DFT results

With RPBE, we obtain for monoclinic Ga2O3 in C2/m (β-gallia structure, lattice parameters b < c < a, monoclinic angle 104°, compressed in the [001] direction with transverse and shear stresses relaxed) (remark: not checked against measurements; in r2SCAN an instability sets in before the peak; the crystal gives way abruptly) an ideal compressive strength σc (first local maximum in true stress) of 74.2 GPa and a nominal compressive strain at the stress maximum of 24 %.

With RPBE, we obtain for tetragonal TaAl3 in I4/mmm (D0_22, uniaxial-stress compression along [100], lateral stresses relaxed to zero) (remark: not checked against measurements) an ideal compressive strength σc (first local maximum in true stress) of 18.2 GPa and a nominal compressive strain at the stress maximum of 11 %.